## isolated O⁰–Ag⁰ atom pair, lowest-energy electronic solution found, head-on encounter, energy as ECM
scalar-relativistic Hartree-Fock results
remark: not checked against measurements
distance of closest approach r0 at E = 1 eV: 1.730 angstrom
distance of closest approach r0 at E = 3 eV: 1.590 angstrom
distance of closest approach r0 at E = 10 eV: 1.359 angstrom
distance of closest approach r0 at E = 30 eV: 1.124 angstrom
distance of closest approach r0 at E = 100 eV: 0.868 angstrom
distance of closest approach r0 at E = 300 eV: 0.656 angstrom

## amorphous Ga-Zn mixed oxide with a molar Ga-to-Zn ratio of 5:1, Ga atom (with a share of the trapped electrons; neighbours O at 1.86, 1.88 and 1.98 Å; nearest metal Ga at 2.38 Å; 1.7 Å from the defect) at an O vacancy holding one H (charge -1; as H on metal; the missing O was bonded to 2 Ga and 2 Zn; nearest metals Ga at 1.4 Å, Ga at 1.7 Å, Ga at 2.1 Å, Ga at 3.0 Å and Ga at 3.6 Å)
LAK ΔSCF on r²SCAN geometries results
remark: not checked against measurements; a learned potential made the glass; metals trap two of the electrons, and in HSE06 such forms are almost never as stable as charge +1; without the cell's charged background, about 0.2 eV higher per unit of positive charge
Ga 2p core-level shift (CLS) from the mean Ga binding energy in the pristine film: -0.54 eV

## Zr at the coincidence interface of Mo(110) with Al-terminated α-Al2O3(0001), one solute atom per 0.77 nm², matched at 11:4 surface cells, rotated by 7.1°, Al2O3 strained by 2.4% and -3.9%
RPBE results
remark: the same calculation in r2SCAN missed its lab check; an idealized interface, with no sites tried inside the Al2O3; the cell's two interfaces act on each other across the thin layer
ΔW_sep per solute atom (Rice-Wang), solute on the Mo fracture surface, negative for embrittlement: 0.94 eV

## hydroxylated α-Al2O3(0001) surface with 15.3 bridging OH groups per nm², band of the O-H stretch of weakly hydrogen-bonded OH bonded to two Al (one mode per cell) at the reacting site before the step O-HfCl3* + H2O → O-HfCl2(OH)* + HCl (earlier: HfCl4 binds at O-H and loses Cl as HCl), lateral cell size 1.4 nm²
PBEsol results
average interatomic distance in the bonds that stretch: 0.978 angstrom